| Compound | Space group | Case | Method | Enthalpy of mixing [meV per atom] | Regular solution parameter Ω [eV per shared site] | Calculated density [g/cc] | Volume expansion relative to Vegard's rule [%] |
|---|---|---|---|---|---|---|---|
| Sr₁.₅Ca₁.₅SiO | Pnma | random solid solution | r2SCAN+rVV10 | 23.3 | 0.155 | 3.41 | 0.4 |